* NaGaNb(PO4)3 in #161: r²SCAN electron occupation of the 4s subshell per gallium atom 0.5, normalized first moment of the occupied Ga 4s projected density of states about the VBM -8.04 eV, electron occupation of the 4p subshell per gallium atom 0.8, normalized first moment of the occupied Ga 4p projected density of states about the VBM -5.57 eV, electron occupation of the 4d subshell per niobium atom 2.5, normalized first moment of the occupied Nb 4d projected density of states about the VBM -4.95 eV